Calculated properties

gaseous PdCp, name: (cyclopentadienyl)palladium | binary-encounter-Bethe (BEB) theory on Hartree-Fock orbitals with an ωB97M-V threshold (remark: not checked against measurements; Hartree-Fock's electronic state may differ from DFT's; a structure keeps a stray imaginary mode) | maximum total electron-impact ionization cross section 17.1 Å² | electron energy at the ionization cross section maximum 74 eV
amorphous Al2O3 with 7.2 OH per nm², MoO2Cl2 adsorbed on a full inhibitor layer of 1,3-diisopropylimidazol-2-ylidene (bound by IiPr → IiPr*; 0.9 per nm²), 1.11 nm² cell, gas at 10 Pa | transition-state theory on optB88-vdW//r²SCAN+rVV10 (remark: not checked against measurements; one patch of a glass that a learned potential made; the slab has a lower form; with estimated vibrations) | log10 θ$_{mol}$,eq (fractional, non-reactive) at 400 °C -0.2
α-AlF3(01-12) at its fivefold site, ligand transfer F* + AlCl3 → Cl* + AlFCl2, which hands Cl to a top Al atom (originally bonded to 5 F), 1.92 nm² cell | HSE06-D3(BJ)//r²SCAN+rVV10 (remark: not checked against measurements) | ΔE$_{ads}$ before reaction (negative if bound) -2.70 eV
AlMe2Cl adsorbed on β-Si3N4(0001) with 6.0 Si-H and 6.0 NH per nm², adsorbed as the whole molecule, 0.67 per square nanometre | HSE06-D3//r²SCAN+rVV10 (remark: not checked against measurements) | adsorption energy referenced to ½ [Me2AlCl]2 -0.58 eV
N,N'-dimethyl-2,4-pentanediimine (enamine) adsorbed on bare Cu(111), adsorbed as the whole molecule, 1.14 per square nanometre | rev-vdW-DF2 (remark: the same calculation in r2SCAN+rVV10 missed its lab check) | ΔE$_{ads}$ (negative means binding) -1.14 eV
α-cristobalite SiO2(101) with 4.9 single silanols per nm², reaction O-H* + SiH2(NEt2)2 → O-SiH(NEt2)2* + H2 (first ligand exchange), 1.63 nm² cell | r²SCAN+rVV10 (remark: not checked against measurements) | ΔE$_{ads}$ of the pre-reaction complex (negative when bound) -1.01 eV | overall reaction energy ΔE (isolated reactants → isolated products) -1.86 eV | reaction energy from separated reactants to separated products at the most favorable site found -1.96 eV | energy of reaction with all products still adsorbed, relative to the isolated reactants -1.85 eV | energy change on desorption of the product molecule (adsorbed → gas) -0.01 eV
gas-phase reaction GaMe2(OH) → GaMe2 + OH | PBE0-D3(BJ) | Ga-O bond distance to the departing ligand in the reactant complex 1.796 Å | Σ(Wiberg-Mayer bond orders) to the leaving ligand 0.87 | relaxed force constant of the breaking bond 343 N/m | q$_{Bader}$(leaving ligand) in the reactant -0.67 e | electronic dissociation energy with fragments kept at their geometries in the reactant 460 kJ/mol
freestanding ZrO$_{2}$ membrane with (-101) faces and 7 cation layers, derived from the monoclinic P21/c polymorph, no adsorbates | r²SCAN+rVV10 (remark: not checked against measurements) | ECN of cation layer 1 from each surface, averaged over the two sides 4.8 | ECN of cation layer 2 from each surface, averaged over the two sides 6.8 | ECN of cation layer 3 from each surface, averaged over the two sides 7.0 | ECN of cation layer 4 from each surface, averaged over the two sides 6.7
4-cation-layer rutile (P42/mnm) SnO$_{2}$(110) slab in vacuum, 2×1 supercell, 2 HCl adsorbed on each surface per 43 Å² cell | r²SCAN+rVV10 (remark: not checked against measurements) | cation Bader charge averaged over cation layer 1 on both sides (layer 1 = outermost) 2.55 e | cation Bader charge averaged over cation layer 2 on both sides (layer 1 = outermost) 2.60 e
amorphous InGaZnO$_{4}$ quenched at 270 K/ps, O atom (bonded to 2 In and 1 Ga; 2.74 Å from the defect) at an O vacancy holding one H (charge -1; as H on metal; the missing O was bonded to 2 In and 2 Ga; nearest metals Ga at 2.1 Å, In at 2.4 Å, Ga at 2.4 Å, In at 2.8 Å and In at 3.2 Å) | HSE06 on r²SCAN geometries (remark: such values missed their lab check; a learned potential made the glass; it may ionize in a larger cell; metals trap two of the electrons, and in HSE06 such forms are almost never as stable as charge +1; includes a lasting rearrangement of the glass) | NQCC C_Q for ¹⁷O 5.06 MHz
reactant complex of the gas-phase reaction CH3C(O)OH + Si(OH)3(Si(OH)3) → SiH(OH)3 + Si(OH)3(OC(O)(CH3)), singlet; second reactant: a molecular model of an oxygen vacancy, which is an Si-Si bond; surface modeled: silica | PBE0-D3(BJ)//ωB97X-D3(BJ) (remark: not checked against measurements) | ΔH(298 K) relative to separated reactants -54.9 kJ/mol
near-interfacial Si DB (three back bonds to C) with added H in a stack of SiO$_{2}$ on (1-100)-face 4H-SiC, 4H-SiC side, 0.4 Å from interface no. 2 | HSE (remark: one site in one model; a lower structure may be missing; this method missed its lab check) | energy cost of removing the bound H as a free atom with E$_{F}$ at mid-gap of 4H-SiC 2.93 eV | E$_{b}$ vs. free H atom (E$_{F}$ = E$_{c}$ of 4H-SiC, > 0 if bound) 3.51 eV
*SiIOH → *OH + *SiI on the Si-terminated (112) facet of tetragonal-phase MoSi$_{2}$ | r²SCAN+rVV10//rev-vdW-DF2 (remark: the same calculation in rev-vdW-DF2 missed its lab check; no saddle, as the path falls straight to the products; further bonds break past the saddle) | proposed-path barrier height above the adsorbed initial state 0.21 eV
monoclinic HfO2 (P21/c), Li on Hf's site, charge -3, no free-carrier scattering, 1e20 defects/cm³, axes a < b < c | HSE06 (partly with r²SCAN force constants) + T-matrix and Boltzmann transport (remark: the same calculation in r2SCAN missed its lab check on dopants that give free carriers; the defect's scattering is probably a little low; the host's anharmonic force constants fit less well than usual; rough, as an atom is too loosely held to be harmonic) | κ$_{L}$ along a at 300 K 9.45 W/m·K | phonon thermal conductivity in the b direction at 300 K 10.1 W/m·K | lattice thermal conductivity perpendicular to the ab plane at 300 K 8.28 W/m·K
Co impurity at the hcp Ru (10-12)[1-210] symmetric tilt GB, dopant on Ru site, 1.46 dopant atoms/nm² | PBEsol + Landauer transport (remark: the same calculation in r2SCAN missed its lab check on pure metals' clean boundaries; what a magnetic solute adds depends strongly on the functional; the functionals differ on the solute's moment; may not be converged; its magnetic state is unsure) | specific resistance, ↑ spin channel only 1.05 fΩ m² | specific resistance, ↓ spin channel only 1.05 fΩ m²
conversion of Ti(CH$_{3}$CH(CH$_{2}$)CH$_{3}$)Cl$_{3}$* to TiCl$_{3}$* plus CH$_{3}$CH(CH$_{2}$)CH$_{3}$* on the Al$_{3}$Ti(110) slab terminated by aluminum | RPBE//rev-vdW-DF2 | activation energy from the adsorbed reactant 0.46 eV